DFT results

According to rev-vdW-DF2, Hf in place of one Co atom 1.9 Å below the ferromagnetic Co(0001) surface has a z(Hf) − z(top atoms of clean surface) of -1.86 Å, an off-site displacement of Hf of 0.09 Å, a nearest-neighbor Hf–Co distance of 2.54 Å, a net charge on hafnium (Bader partitioning) of 1.28 e, a change in the slab's magnetic moment of -4.5 μB and a max. host atom displacement of 0.22 Å. At the B3LYP-D4/C-PCM level, the seventh intermediate in the aqueous cleavage of the Si-N bond of Si(NH2)3-NH2 (a cluster model of silicon nitride) by water (helped by H2PO4⁻) (3 further explicit waters, etchant at 1 mol/L, associative path; at this point: adduct) shows a length of the Si–N bond to the leaving group of 1.996 Å, a silicon–oxygen distance in the new bond of 1.660 Å and an angle between the newly bound group and the leaving group at the reaction center of 88 °. At the ωB97X-D3(BJ) level, gaseous Ir(EtCp)(CO)2⁻ (doublet, anion of: dicarbonyl(ethylcyclopentadienyl)iridium) shows a stockholder (Hirshfeld) charge on Ir of 0.01 e, a Hirshfeld charge on the EtCp ligand of -0.45 e, a least positive Hirshfeld partial charge among the CO ligands of -0.29 e, a highest sum of the C and O Hirshfeld charges within one carbonyl ligand of -0.27 e, a Hirshfeld spin population on the Ir atom of 0.30 and a Hirshfeld spin population on the ethylcyclopentadienyl ligand of 0.23. At the HSE06 on r2SCAN geometries level, an O atom (bonded to 1 In and 2 Ga; 3.18 Å from the defect) at an O vacancy (charge +2; the missing O was bonded to 1 In, 1 Ga and 2 Zn; nearest metals Ga at 2.2 Å, In at 2.4 Å, Zn at 2.7 Å, Zn at 2.9 Å and Ga at 3.3 Å) in a-InGaZnO4 obtained at a quenching rate of 270 K ps⁻¹ (remark: such values missed their lab check; a learned potential made the glass) shows a nuclear quadrupole coupling constant C_Q of ¹⁷O of 5.47 MHz. According to PBEsol, monoclinic (P21/c) ZrO2 with Si on 6.25% of the cation sites and Ti on 6.25% of the cation sites (stress-free, one quasi-random Zr28Si2Ti2O64 cell) (remark: not checked against measurements; the monoclinic phase is strongly distorted) has a smallest pseudocubic lattice constant of 5.093 Å, an intermediate edge length of the pseudocubic cell of 5.112 Å and a length of the longest pseudocubic cell edge of 5.323 Å. According to r2SCAN+rVV10, the reaction N-SiH3* + H → N-SiH2* + H2 (hydrogen abstraction by a radical; following N-H* + SiH3(NiPr2) → N-SiH3* + HNiPr2; the grafted Si is bonded to one NH of the surface) on (0001) surface of β-Si3N4 covered by 6.0 NH2 and 6.0 NH per nm² (1.50 nm² surface cell) (remark: not checked against measurements; no saddle was found) has an energy barrier measured from the start of the path of 0.00 eV and a max(Ej − Ei) over all states i and later states j of the reaction path, including the desorbed state of 0.05 eV. At the HISS level, V_Si near the 4H-SiC/SiO2 interface, SiO2 on both polar faces (5.8 Å into the 4H-SiC from interface 1, the Si face, (0001), of 4H-SiC against SiO2, at a site bonded to 4 C, Fermi level at the VBM of 4H-SiC, against Si) (remark: one site in one model; not checked against measurements) shows an E_form(q = -1) of 9.81 eV, an E_form(q = -2) of 12.54 eV and an E_form(q = -3) of 15.98 eV. At the PBE0-D3(BJ)//ωB97X-D3(BJ) level, the gas-phase ion-pair formation e⁻ + SnMe3(OiPr) → SnMe2(OiPr)⁺ + CH3⁻ + e⁻ (remark: not checked against measurements) shows a 0 K thermochemical threshold energy of 9.28 eV.